Mg3Ga2Al(010) surface (Ibam), 7.1-Å-thick slab by HSE06 hybrid DFT (remark: doubtful: it includes the strain energy of another functional's geometry) => specific surface energy 0.7 J/m²
La3NiAlS7 (P63), Au substituting for Ni, 1 in 4 by DFT (PBEsol) (remark: not the ground state) => total spin magnetic moment of the cell 5 μ_B, largest atomic spin magnetic moment 1.103 μ_B
CaLaYAg(110) surface (P4mm), 12.8-Å-thick slab by GAM => vacuum work function 2.8 eV
InPbClI2 (Cmcm), 2D sheet, 1 monolayer by rVV10 => ionization energy 5.6 eV